DFT results

Formula; Symmetry; System; Method; Remark; Energy relative to the C2/m ordering with 100% unlike pairs [meV/atom]
K4AgAuP2; C2/m, no. 12; ordered, space group C2/m, 33% unlike pairs; optB88-vdW; doubtful: it includes the strain energy of another functional's geometry; 0.991